| Compound | Symmetry | Case | Method | Result |
|---|---|---|---|---|
| AgAl | P3m1 | Au substituting for Ag (site 3 of 3), 8.33% Au | MGGAC | electronic density of states near the Fermi level (within about 0.4 eV) 0.261 states/eV per atom |
| tetragonal La2AsSe | I41/amd, No. 141 | tin dopant on an arsenic site (Sn_As), 1 in 8 | DFT (LDA) | electronic density of states near the Fermi level (within about 0.4 eV) 0.353 states/eV per atom |
| Ti3GaC | Cmmm | - | MS1 | electronic density of states near the Fermi level (within about 0.4 eV) 0.631 states/eV per atom |
| orthorhombic titanium germanide (Ti5Ge3) | Fmmm, No. 69 | - | DFT (LDA) | electronic density of states near the Fermi level (within about 0.4 eV) 1.068 states/eV per atom |
| Ba2Nb5O9 | P4/mmm | - | HSE12 | electronic density of states near the Fermi level (within about 0.4 eV) 0.107 states/eV per atom |
| hexagonal PtCu3 intermetallic | P63/mmc, No. 194 | gallium dopant on a platinum site (Ga_Pt), 16.7% Ga | r2SCAN+SOC | electronic density of states near the Fermi level (within about 0.4 eV) 0.315 states/eV per atom |
| tetragonal HfScNi2Al10 intermetallic | I4/mmm, No. 139 | - | DFT-HSE06 | electronic density of states near the Fermi level (within about 0.4 eV) 0.261 states/eV per atom |
| hexagonal zirconium tin phosphide (Zr5Sn3P) | P63/mcm, No. 193 | lead dopant on a tin site (Pb_Sn), 1 in 12 | DFT-PBEsol | electronic density of states near the Fermi level (within about 0.4 eV) 0.513 states/eV per atom |
| hexagonal manganese iron germanide (Mn3Fe3Ge2) | P-6m2, No. 187 | neutral manganese antisite on the iron site (Mn_Fe), 24-atom cell | DFT-HSE06 | electronic density of states near the Fermi level (within about 0.4 eV) 0.334 states/eV per atom; spin polarization P close to the Fermi level -19.45 %; total spin moment ms of the cell 60.42 Bohr magnetons; maximum local spin moment 3.892 Bohr magnetons |
| tetragonal titanium iridium germanide (Ti2IrGe2) | P4/mnc, No. 128 | - | SOGGA | electronic density of states near the Fermi level (within about 0.4 eV) 0.672 states/eV per atom |
| triclinic Mg5Pt3 intermetallic | P-1, No. 2 | neutral missing magnesium atom (V_Mg) (site 3 of 3), 32-atom cell | HISS | electronic density of states near the Fermi level (within about 0.4 eV) 0.269 states/eV per atom |
| tetragonal Sc2Pd2Pb intermetallic | P4/mbm, No. 127 | - | HSE12s | electronic density of states near the Fermi level (within about 0.4 eV) 0.449 states/eV per atom |